Relaxed structures from a DFT study of a free-standing (011) film of 8 cation layers cut from monoclinic (P21/c) Hf0.5Zr0.5O2; Hf and Zr in alternate planes, with 3 HF taken up on each face per 38 Å² cell

They can include metastable forms, forms that only their symmetry keeps from distorting, and reference structures, such as a clean host or a free molecule. Many lattices were held, and may come from another functional. Learned potentials proposed many of the starting structures, and made any amorphous part.

A film (6 F, 6 H, 8 Hf, 32 O and 8 Zr atoms), relaxed in r2SCAN+rVV10:
60
Lattice="5.1073 0 0 0.8419 7.3607 0 0 0 31" pbc="T T F"
H 1.007 6.118 7.021
H 5.013 5.021 7.227
O 0.879 5.176 7.21
F 1.318 0.939 7.392
F 3.48 4.459 7.463
H 5.109 2.964 8.127
F 3.491 0.103 8.768
O 0.597 3.015 8.889
Zr 2.207 4.567 8.995
Hf 1.725 1.083 9.291
O 1.676 6.519 9.373
O 2.968 2.698 9.697
O 3.883 5.051 10.092
Zr 5.124 6.582 10.6
O 0.225 1.236 10.795
Hf 4.593 3.205 10.894
O 1.081 4.593 11.003
O 2.638 0.383 11.138
O 3.4 3.62 12.441
O 5.765 6.609 12.606
Zr 1.388 0.74 12.691
O 0.666 2.76 12.819
Hf 1.753 4.699 13.021
O 3.011 6.242 13.464
O 3.024 1.267 13.813
Zr 4.237 2.825 14.291
O 5.312 4.799 14.496
Hf 4.647 6.808 14.582
O 0.261 0.903 14.698
O 2.551 3.899 14.835
O 3.424 7.225 16.134
O 4.898 2.867 16.323
Zr 1.356 4.329 16.414
O 5.793 6.363 16.493
Hf 0.918 0.953 16.707
O 2.156 2.484 17.174
O 3.006 4.868 17.529
Zr 4.243 6.44 17.974
O 4.488 1.042 18.17
Hf 3.772 3.037 18.31
O 5.34 4.518 18.415
O 1.735 0.15 18.526
O 2.505 3.385 19.845
O 4.915 6.541 20.014
Zr 0.57 0.58 20.101
O 4.928 2.563 20.195
Hf 0.876 4.549 20.396
O 2.134 6.063 20.878
O 2.194 1.063 21.311
O 4.332 4.628 21.62
Zr 3.431 2.708 21.726
Hf 3.801 6.567 21.976
O 4.546 0.746 22.133
F 1.624 3.683 22.21
H 5.146 0.778 22.892
F 2.525 6.627 23.496
F 3.808 2.875 23.636
H 0.971 6.098 23.718
O 5.1 5.982 23.756
H 4.939 5.053 23.979

A film (6 F, 6 H, 8 Hf, 32 O and 8 Zr atoms), relaxed in r2SCAN+rVV10:
60
Lattice="5.1073 0 0 0.8419 7.3607 0 0 0 31" pbc="T T F"
H 1.017 6.087 7.016
H 5.025 4.988 7.223
O 0.89 5.145 7.207
F 1.337 0.914 7.385
F 3.491 4.43 7.452
H 5.127 2.932 8.121
F 3.506 0.073 8.762
O 0.613 2.985 8.884
Zr 2.223 4.537 8.988
Hf 1.741 1.054 9.286
O 1.692 6.489 9.367
O 2.984 2.669 9.692
O 3.9 5.021 10.085
Zr 5.141 6.552 10.595
O 0.241 1.206 10.791
Hf 4.608 3.175 10.89
O 1.097 4.563 10.999
O 2.654 0.353 11.133
O 3.416 3.59 12.437
O 5.781 6.579 12.602
Zr 1.404 0.709 12.687
O 0.682 2.729 12.816
Hf 1.769 4.669 13.019
O 3.026 6.212 13.461
O 3.039 1.236 13.812
Zr 4.253 2.795 14.288
O 5.328 4.769 14.494
Hf 4.661 6.778 14.581
O 0.276 0.871 14.696
O 2.567 3.869 14.833
O 3.438 7.193 16.133
O 4.912 2.836 16.322
Zr 1.371 4.297 16.412
O 5.806 6.33 16.493
Hf 0.931 0.921 16.707
O 2.17 2.452 17.173
O 3.019 4.836 17.53
Zr 4.256 6.407 17.974
O 4.502 1.01 18.169
Hf 3.786 3.005 18.31
O 5.354 4.485 18.415
O 1.749 0.118 18.527
O 2.518 3.351 19.845
O 4.928 6.508 20.015
Zr 0.583 0.546 20.101
O 4.941 2.529 20.196
Hf 0.889 4.516 20.397
O 2.147 6.03 20.879
O 2.206 1.029 21.314
O 4.346 4.594 21.621
Zr 3.444 2.673 21.725
Hf 3.814 6.532 21.978
O 4.559 0.711 22.134
F 1.638 3.65 22.211
H 5.157 0.746 22.893
F 2.541 6.587 23.501
F 3.824 2.839 23.635
H 0.987 6.063 23.719
O 5.115 5.95 23.757
H 4.952 5.022 23.984

A film (6 F, 6 H, 8 Hf, 32 O and 8 Zr atoms), relaxed in r2SCAN+rVV10:
60
Lattice="5.1073 0 0 0.8419 7.3607 0 0 0 31.7" pbc="T T F"
H 1.972 5.161 6.994
O 1.438 5.445 7.746
H 1.505 6.422 7.802
F 1.293 0.804 8.087
F 3.442 3.909 8.21
H 5.046 3.086 8.857
F 3.491 0.097 9.476
O 0.609 3.006 9.565
Zr 2.256 4.514 9.7
Hf 1.72 1.048 9.999
O 1.666 6.471 10.068
O 2.922 2.642 10.534
O 3.93 4.996 10.728
Zr 5.14 6.542 11.302
O 0.219 1.2 11.495
Hf 4.619 3.172 11.606
O 1.097 4.582 11.72
O 2.604 0.278 11.831
O 3.454 3.663 13.157
O 5.771 6.586 13.315
Zr 1.4 0.713 13.399
O 0.691 2.736 13.514
Hf 1.768 4.681 13.731
O 3.002 6.231 14.221
O 3.064 1.251 14.47
Zr 4.257 2.816 14.997
O 5.326 4.786 15.212
Hf 4.667 6.8 15.289
O 0.282 0.9 15.406
O 2.548 3.846 15.541
O 3.459 7.256 16.843
O 4.909 2.858 17.033
Zr 1.37 4.322 17.124
O 5.814 6.361 17.198
Hf 0.932 0.951 17.418
O 2.158 2.485 17.91
O 3.035 4.868 18.211
Zr 4.261 6.443 18.681
O 4.503 1.043 18.885
Hf 3.791 3.041 19.019
O 5.36 4.523 19.123
O 1.742 0.133 19.234
O 2.53 3.408 20.555
O 4.929 6.542 20.723
Zr 0.585 0.584 20.81
O 4.948 2.571 20.905
Hf 0.891 4.557 21.108
O 2.146 6.071 21.597
O 2.215 1.072 22.01
O 4.352 4.636 22.341
Zr 3.449 2.717 22.436
Hf 3.816 6.576 22.688
O 4.564 0.753 22.842
F 1.639 3.686 22.919
H 5.165 0.784 23.6
F 2.54 6.648 24.207
F 3.815 2.874 24.349
H 0.984 6.115 24.437
O 5.113 6 24.478
H 4.952 5.072 24.706

A film (6 F, 6 H, 8 Hf, 32 O and 8 Zr atoms), relaxed in r2SCAN+rVV10:
60
Lattice="5.1073 0 0 0.8419 7.3607 0 0 0 31.6" pbc="T T F"
H 1.188 4.395 7.001
H 4.971 4.564 7.832
O 0.818 4.816 7.784
F 1.442 1.179 7.973
F 3.358 4.354 7.993
H 4.721 7.359 8.482
O 3.504 0.072 9.363
F 0.57 2.966 9.613
Zr 2.211 4.5 9.624
Hf 1.733 1.018 9.887
O 1.658 6.455 9.886
O 2.922 2.653 10.381
O 3.911 4.971 10.635
Zr 5.131 6.536 11.173
O 0.216 1.182 11.41
Hf 4.582 3.156 11.525
O 1.075 4.579 11.614
O 2.606 0.264 11.727
O 3.409 3.632 13.06
O 5.755 6.574 13.22
Zr 1.376 0.697 13.292
O 0.66 2.73 13.418
Hf 1.737 4.676 13.638
O 2.986 6.217 14.111
O 3.036 1.239 14.378
Zr 4.23 2.8 14.904
O 5.298 4.771 15.115
Hf 4.645 6.787 15.186
O 0.26 0.887 15.306
O 2.527 3.844 15.446
O 3.435 7.235 16.744
O 4.886 2.842 16.937
Zr 1.347 4.307 17.029
O 5.793 6.344 17.1
Hf 0.912 0.933 17.319
O 2.139 2.468 17.808
O 3.011 4.85 18.12
Zr 4.24 6.425 18.583
O 4.482 1.025 18.787
Hf 3.768 3.022 18.923
O 5.337 4.505 19.026
O 1.722 0.117 19.136
O 2.507 3.385 20.459
O 4.908 6.523 20.626
Zr 0.564 0.564 20.713
O 4.926 2.551 20.808
Hf 0.87 4.536 21.011
O 2.125 6.051 21.501
O 2.194 1.051 21.913
O 4.328 4.615 22.241
Zr 3.428 2.696 22.34
Hf 3.796 6.556 22.589
O 4.543 0.735 22.745
F 1.617 3.665 22.823
H 5.142 0.766 23.503
F 2.525 6.629 24.114
F 3.796 2.855 24.253
H 0.971 6.096 24.332
O 5.1 5.978 24.37
H 4.941 5.05 24.599

A film (6 F, 6 H, 8 Hf, 32 O and 8 Zr atoms), relaxed in r2SCAN+rVV10:
60
Lattice="5.1073 0 0 0.8419 7.3607 0 0 0 31.4" pbc="T T F"
H 1.141 5.496 7.002
O 0.908 4.787 7.609
H 5.027 4.714 7.656
F 1.26 1.043 7.82
F 3.471 4.606 7.835
H 4.049 0.248 8.36
O 3.531 0.073 9.152
F 0.631 3.003 9.403
Zr 2.264 4.529 9.42
Hf 1.774 1.043 9.7
O 1.707 6.476 9.734
O 3.001 2.674 10.11
O 3.929 5.002 10.503
Zr 5.168 6.554 10.983
O 0.264 1.209 11.207
Hf 4.623 3.177 11.328
O 1.116 4.579 11.42
O 2.66 0.319 11.537
O 3.429 3.598 12.859
O 5.8 6.589 13.021
Zr 1.419 0.71 13.1
O 0.695 2.737 13.23
Hf 1.781 4.682 13.438
O 3.041 6.218 13.887
O 3.061 1.242 14.213
Zr 4.269 2.801 14.709
O 5.342 4.775 14.912
Hf 4.683 6.787 14.992
O 0.297 0.884 15.111
O 2.58 3.87 15.25
O 3.463 7.211 16.547
O 4.93 2.844 16.739
Zr 1.39 4.307 16.83
O 5.829 6.341 16.905
Hf 0.952 0.931 17.121
O 2.188 2.463 17.593
O 3.042 4.846 17.94
Zr 4.277 6.419 18.386
O 4.522 1.02 18.585
Hf 3.807 3.016 18.725
O 5.375 4.497 18.829
O 1.768 0.126 18.94
O 2.54 3.365 20.259
O 4.948 6.52 20.428
Zr 0.604 0.558 20.514
O 4.963 2.541 20.61
Hf 0.91 4.528 20.811
O 2.168 6.042 21.291
O 2.228 1.042 21.725
O 4.367 4.607 22.036
Zr 3.466 2.686 22.14
Hf 3.834 6.545 22.39
O 4.58 0.723 22.548
F 1.66 3.663 22.626
H 5.181 0.754 23.305
F 2.553 6.605 23.906
F 3.848 2.854 24.048
H 0.999 6.075 24.137
O 5.128 5.961 24.176
H 4.965 5.032 24.398

A film (6 F, 6 H, 8 Hf, 32 O and 8 Zr atoms), relaxed in r2SCAN+rVV10:
60
Lattice="5.1073 0 0 0.8419 7.3607 0 0 0 32.3" pbc="T T F"
H 1.202 4.392 6.99
H 4.984 4.559 7.821
O 0.831 4.811 7.773
F 1.457 1.179 7.964
F 3.369 4.349 7.977
H 4.735 7.358 8.472
O 3.52 0.073 9.354
F 0.585 2.965 9.604
Zr 2.227 4.497 9.611
Hf 1.747 1.015 9.879
O 1.672 6.453 9.873
O 2.935 2.651 10.377
O 3.93 4.968 10.617
Zr 5.146 6.534 11.163
O 0.23 1.181 11.401
Hf 4.598 3.157 11.515
O 1.091 4.581 11.604
O 2.616 0.254 11.717
O 3.43 3.645 13.051
O 5.769 6.575 13.212
Zr 1.391 0.699 13.284
O 0.677 2.733 13.406
Hf 1.752 4.677 13.63
O 2.996 6.22 14.117
O 3.061 1.242 14.352
Zr 4.247 2.805 14.894
O 5.312 4.776 15.108
Hf 4.664 6.795 15.175
O 0.28 0.897 15.296
O 2.533 3.83 15.435
O 3.462 7.267 16.735
O 4.9 2.847 16.929
Zr 1.362 4.316 17.021
O 5.812 6.357 17.085
Hf 0.928 0.943 17.311
O 2.143 2.481 17.826
O 3.043 4.862 18.079
Zr 4.258 6.439 18.57
O 4.495 1.041 18.788
Hf 3.789 3.046 18.914
O 5.36 4.528 19.015
O 1.725 0.101 19.124
O 2.544 3.455 20.453
O 4.918 6.525 20.619
Zr 0.572 0.591 20.697
O 4.952 2.591 20.793
Hf 0.879 4.564 21.013
O 2.127 6.083 21.534
O 2.225 1.08 21.864
Zr 3.443 2.729 22.336
O 4.369 4.651 22.305
Hf 3.804 6.589 22.583
O 4.577 0.761 22.681
F 1.633 3.679 22.806
H 5.16 0.784 23.452
F 2.565 6.728 24.154
F 3.648 2.661 24.268
H 0.942 6.21 24.469
O 5.07 6.159 24.455
H 4.723 6.43 25.31
